Simulation summary

Pb11Bi in Pmm2, -1.6% uniaxial strain parallel to [001] | optB88-vdW (remark: doubtful) | density of states within about 0.4 eV of the Fermi energy 0.523 states/eV per atom
ordered WGe0.5Si1.5 in I41md | LDA (remark: doubtful) | density of states within about 0.4 eV of the Fermi energy 0.156 states/eV per atom
MnCoSn4 in I422, (110) biaxial strain, ε = +1.5% | PBE (remark: doubtful) | density of states within about 0.4 eV of the Fermi energy 0.571 states/eV per atom | largest atomic spin magnetic moment 2.731 μ_B | strain energy Es 4.565 meV/atom | ⟨σ∥⟩ (tension positive) 2.473 GPa
Ta2WMoS8 in Pmm2 | PBE+D3(BJ) | density of states within about 0.4 eV of the Fermi energy 0.332 states/eV per atom
WNiSi4 in C2/m | PBEsol | density of states within about 0.4 eV of the Fermi energy 0.302 states/eV per atom
Pt7NiGeSi7 in Pm, +1.2% uniaxial strain parallel to [010] | PBE | density of states within about 0.4 eV of the Fermi energy 0.276 states/eV per atom | strain energy Es 0.860 meV/atom | tension-positive uniaxial stress 1.606 GPa
CdO in P3221, in the HgO lattice | r2SCAN+rVV10 (remark: doubtful) | density of states within about 0.4 eV of the Fermi energy 0.028 states/eV per atom
Cr5Te8 in P-3m1, +2% biaxial strain in the (0001) plane, other dimensions held | PBE | density of states within about 0.4 eV of the Fermi energy 0.457 states/eV per atom | spin polarisation near the Fermi level 67.51 % | largest atomic spin magnetic moment 3.127 μ_B | strain energy Es 6.426 meV/atom | ⟨σ∥⟩ (tension positive) 1.883 GPa
IrNi3Ge4 in P21/m | WC | density of states within about 0.4 eV of the Fermi energy 0.366 states/eV per atom
CoNi2B3 in C2/m, under an applied pressure of 1.5 GPa | LDA | density of states within about 0.4 eV of the Fermi energy 0.359 states/eV per atom
Ti2RuSeS2 in C2 | PBEsol | density of states within about 0.4 eV of the Fermi energy 0.722 states/eV per atom
Ag5Cu2Al5 in P3m1, under +4.5% shear between [1-100] and [11-20] | optB88-vdW | density of states within about 0.4 eV of the Fermi energy 0.327 states/eV per atom | shear stress 0.650 GPa